DFT results

r²SCAN+SOC gives CaLaAgTe2Se [Cmcm] a spin splitting of the valence band of 0.00 meV, a valence-band spin-splitting coefficient α of 0.00 eV Å, a spin-orbit-induced spin splitting in the conduction band of 0.00 meV and a spin-splitting coefficient α for conduction electrons of 0.00 eV Å.

r²SCAN+SOC predicts that Rb3ZnBr5 [Pnma] has a spin splitting of the valence band of 0.00 meV, a valence-band spin-splitting coefficient α of 0.00 eV Å, a spin-orbit-induced spin splitting in the conduction band of 0.00 meV and a spin-splitting coefficient α for conduction electrons of 0.00 eV Å.

r²SCAN+SOC predicts that CsAlH2 [Cmcm] has a spin splitting of the valence band of 0.00 meV, a valence-band spin-splitting coefficient α of 0.00 eV Å, a spin-orbit-induced spin splitting in the conduction band of 0.00 meV and a spin-splitting coefficient α for conduction electrons of 0.00 eV Å.

r²SCAN+SOC gives Zn2P2O7 [P-1] a spin splitting of the valence band of 0.00 meV, a valence-band spin-splitting coefficient α of 0.00 eV Å, a spin-orbit-induced spin splitting in the conduction band of 0.00 meV and a spin-splitting coefficient α for conduction electrons of 0.00 eV Å.